full-Heusler TiAlRu2, Ag-for-Ru substitution (Ag_Ru), 1 out of 16; PBEsol (remark: doubtful: the average over energy may be far from the value at the Fermi level itself, and can even change the other way); density of states within about 0.4 eV of the Fermi energy 0.554 states/eV per atom
SiSn in Fm-3m; PBE (remark: doubtful); density of states within about 0.4 eV of the Fermi energy 0.631 states/eV per atom
HfTa2C3 in I4/mmm, B-for-C substitution (B_C) (next to 4 Hf and 2 Ta), 1 out of 15; PBE; density of states within about 0.4 eV of the Fermi energy 0.292 states/eV per atom
Hf2NbCN2 in Pmm2, O-for-N substitution (O_N) (site 3 of 4), 25% O substitution; PBE (remark: doubtful: the average over energy may be far from the value at the Fermi level itself, and can even change the other way); density of states within about 0.4 eV of the Fermi energy 0.319 states/eV per atom
W3Re in Pm-3n, neutral Re-on-W antisite (Re_W), calculated in a cell of 32 atoms; PBEsol; density of states within about 0.4 eV of the Fermi energy 0.712 states/eV per atom
WIrO4 in P-42_1m; PBEsol; density of states within about 0.4 eV of the Fermi energy 0.458 states/eV per atom
C14 TiMn2, Hf-for-Ti substitution (Hf_Ti), 8.33% Hf substitution; PBEsol; density of states within about 0.4 eV of the Fermi energy 1.290 states/eV per atom
Re7B3 in P6_3mc, W-for-Re substitution (W_Re) (site 3 of 3), 7.14% W substitution; PBEsol; density of states within about 0.4 eV of the Fermi energy 0.506 states/eV per atom